Calculated properties

Task: estimate the r2SCAN+rVV10 result for the etch step (*Si)2(*SiCl)SiCl + Cl(g) → (*Si)(*SiCl)SiCl2 + *Si• (Cl• breaking the Si-Si back bond; biaxially strained by +2%) on Si(100)-(2×1), with one Cl on each dimer atom (1.23 nm² cell).
Answer: Si-Cl distance of the newly formed bond in the product 2.07 Å